Al3(PO4)2F3·7H2O (P-1); r2SCAN+rVV10; Bader partial charge averaged over Al sites 2.63 e; Bader partial charge averaged over H sites 0.65 e; Bader partial charge averaged over P sites 3.91 e; Bader partial charge averaged over O sites -1.47 e; Bader partial charge averaged over F sites -0.89 e
Ho4RuBr5 (P42/nnm); r2SCAN+rVV10; principal EFG component Vzz at the Ru site -0.83 ×10²¹ V/m²; asymmetry parameter η of the Ru EFG tensor 0.34; abs(CQ) for Ru 9.24 MHz; frequency of the uppermost Ru NQR line 2.71 MHz
CrPO4·H2O (C2/c); r2SCAN+U; E_above_hull 0.0 meV per atom; mass density 3.29 g/cm³
Y3Cu2Ga (P4/mmm); DFT-r2SCAN; elastic stiffness constant C11 115 GPa; elastic stiffness constant C12 47.6 GPa; elastic stiffness constant C13 54.0 GPa; elastic stiffness constant C33 116 GPa; elastic stiffness constant C44 40.3 GPa; elastic stiffness constant C66 41.5 GPa